[AM05] cobalt niobium germanide (Co₂NbGe₂) [P4/mbm]: calculated band gap Eg = 0.00 eV
[PBEsol+SOC] tungsten silicide (W₃Si₂) [P4/mbm]: calculated band gap Eg = 0.00 eV
[LAK] barium palladium oxide (Ba₂Pd₃O₅) [Cmmm], at a pressure of 15 GPa: calculated band gap Eg = 0.00 eV
[DD-RSH-CAM] C₁₂H₁₂N₂Te₂ [P1̄], +1.2% strain applied along the [001] axis: calculated band gap Eg = 3.13 eV
[DFT-HSE06] CsInS2 [R-3m]: calculated band gap Eg = 2.88 eV
[HLE17] C₄H₁₂Si [Pnma], at a pressure of 8 GPa: calculated band gap Eg = 8.04 eV
[DFT-HSE06] Ti-Sn compound Ti₃Sn [Pm3̄m], +2.4% equibiaxial strain in (110), other strain components zero: calculated band gap Eg = 0.00 eV
[DFT-HSE06] CdAg₂SiSe₂Te₂ [Cm]: calculated band gap Eg = 1.18 eV
[DFT-HSE06] Ba-Mg-In-Ga compound Ba₃Mg₃In₂Ga [P6̄2m], +3% equibiaxial strain in (112̄0), other strain components zero: calculated band gap Eg = 0.00 eV
[GW (G₀W₀@PBE)] scandium orthoaluminate (ScAlO₃) [R3̄]: calculated band gap Eg = 7.06 eV
[DFT-HSE06] Na2ThSb2 [P-3m1], +0.75% shear strain between [1-100] and [11-20]: calculated band gap Eg = 1.21 eV
[DFT-HSE06] AgLa₂As₂O [C2/m], -0.8% strain applied along the [001] axis: calculated band gap Eg = 0.48 eV
[HSE06@PBE] LiF2H [R-3m]: calculated band gap Eg = 10.53 eV
[HSE06@PBE] cesium rubidium hydride (CsRbH₂) [P4/mmm]: calculated band gap Eg = 3.52 eV
[r²SCAN-L] Ir-Rh compound Ir₃Rh₅ [P4/mmm]: calculated band gap Eg = 0.00 eV
[DFT-PBEsol] Rh10SnGe5 [Pm], -1.5% biaxial strain in the (001) plane: calculated band gap Eg = 0.00 eV